Calculations on the reactant complex of the gas-phase abstraction Pt(MeCp)(CH3)3 + NH2 → Pt(cyclo[C(CH2)CHCHCHCH])(CH3)3 + NH3 (doublet state) with ωB97X-D3(BJ) yield a C-H distance (bond that the reaction breaks) of 1.10 Å, a C-H Mayer bond order (bond that the reaction breaks) of 0.96, a N-H distance (bond that the reaction forms) of 2.72 Å and a N-H Mayer bond order (bond that the reaction forms) of 0.00. With ωB97X-D3(BJ), we obtain for gaseous CHClBr2 (name: dibromochloromethane) a C-H distance of 1.083 Å, a C-Cl distance of 1.751 Å, a C-Br distance (center to ligand) of 1.919 Å, a Br-C-Br angle of 111 degrees, a Br-C-Cl angle of 111 degrees and a Br-C-H angle of 107 degrees. With ωB97X-D3(BJ), we obtain for the reactant complex of the gas-phase abstraction Al(CH3CH(CH3)O)(CH3)2 + CH3 → Al(CH3CH(CH2)O)(CH3)2 + CH4 (doublet state) a C-H distance (bond that the reaction breaks) of 1.10 Å, a C-H Mayer bond order (bond that the reaction breaks) of 0.97, a C-H distance (bond that the reaction forms) of 3.76 Å and a C-H Mayer bond order (bond that the reaction forms) of 0.00. Calculations on the gas-phase abstraction pathway from Zn(C2H5)2 + OH to Zn(C2H4)(C2H5) + H2O with ωB97X-D3(BJ) yield a C-H distance (reacting bond in the first reactant) of 1.10 Å, a C-H Mayer bond order (reacting bond in the first reactant) of 0.98, a Hirshfeld charge on the Zn in the first reactant of 0.48 e and a Hirshfeld charge on the C at the reaction site in the first reactant of -0.14 e.